DFT results

Task: estimate the rVV10 result for SnIrSe4 (C2/m) (+1.6% biaxial strain in the (100) plane, other dimensions held).
Answer: density of states within about 0.2 eV of the Fermi level 0.706 states/eV per atom, energy relative to the unstrained cell 5.603 meV/atom and mean in-plane stress, positive in tension 2.220 GPa

Q: What does DFT-LDA give for KO8 (I4mm)?
A: The density of states within about 0.2 eV of the Fermi level is 0.324 states/eV per atom.

Task: estimate the optB88-vdW result for In3MgSr2 (Cm).
Answer: density of states within about 0.2 eV of the Fermi level 0.415 states/eV per atom

Q: What does GFN1-xTB (tight binding) give for B5P3NSb (R3m)?
A: The density of states within about 0.2 eV of the Fermi level is 0.068 states/eV per atom.

Task: estimate the optB86b-vdW result for La2Au3Cu (Pmm2).
Answer: density of states within about 0.2 eV of the Fermi level 0.717 states/eV per atom

Q: What does rSCAN give for Al2Ta (P6/mmm) (on the lattice of ZrAl2)?
A: The density of states within about 0.2 eV of the Fermi level is 0.993 states/eV per atom and the mean Fermi velocity is 3.698 10⁵ m/s.

Task: estimate the DFT (PBEsol) result for AlTaTiN (P-6m2).
Answer: density of states within about 0.2 eV of the Fermi level 0.416 states/eV per atom, shear modulus (Hill average) 116.8 GPa, Young's modulus (Hill average) 290.7 GPa, elastic constant C11 323.8 GPa, elastic constant C12 124.7 GPa and elastic constant C13 118.2 GPa

Q: What does r²SCAN+rVV10 give for Mg2CoSn (P63/mmc) (+1% uniaxial strain along [11-20])?
A: The density of states within about 0.2 eV of the Fermi level is 0.560 states/eV per atom, the energy relative to the unstrained cell is 0.827 meV/atom and the uniaxial stress, positive in tension is 1.296 GPa.

Q: What does HSE06 hybrid DFT give for CuY (P63/mmc)?
A: The density of states within about 0.2 eV of the Fermi level is 0.830 states/eV per atom and the mean Fermi velocity is 2.766 10⁵ m/s.

Task: estimate the HSE06 hybrid DFT result for Li3Tl (Fm-3m) (+0.5% biaxial strain in the (111) plane).
Answer: density of states within about 0.2 eV of the Fermi level 0.341 states/eV per atom, mean Fermi velocity 9.771 10⁵ m/s, energy relative to the unstrained cell 0.157 meV/atom and mean in-plane stress, positive in tension 0.310 GPa

Q: What does r²SCAN-L give for CoNiO2 (R-3m) (+2.4% biaxial strain in the (0001) plane)?
A: The density of states within about 0.2 eV of the Fermi level is 0.283 states/eV per atom, the mean Fermi velocity is 3.088 10⁵ m/s, the energy relative to the unstrained cell is 9.805 meV/atom and the mean in-plane stress, positive in tension is 7.235 GPa.

Task: estimate the HSE06 hybrid DFT result for A15 Nb3Ge (-0.75% uniaxial strain along [110]).
Answer: density of states within about 0.2 eV of the Fermi level 0.902 states/eV per atom, energy relative to the unstrained cell -3.319 meV/atom and uniaxial stress, positive in tension -0.654 GPa

Q: What does HSE06 hybrid DFT give for Al3AgTi2 (P3m1)?
A: The density of states within about 0.2 eV of the Fermi level is 0.430 states/eV per atom.

Q: What does DFT (PBEsol) give for ZnCo4 (I4/m)?
A: The density of states within about 0.2 eV of the Fermi level is 1.131 states/eV per atom, the spin polarisation near the Fermi level is -66.11 %, the shear modulus (Hill average) is 86.57 GPa, the Young's modulus (Hill average) is 228.3 GPa, the elastic constant C11 is 306.3 GPa and the elastic constant C12 is 145.8 GPa.

Q: What does WC give for VTa5 (Cmmm)?
A: The density of states within about 0.2 eV of the Fermi level is 1.466 states/eV per atom.

Q: What does LDA (VWN) give for LiTi3 (P4/mmm)?
A: The density of states within about 0.2 eV of the Fermi level is 1.246 states/eV per atom and the mean Fermi velocity is 1.696 10⁵ m/s.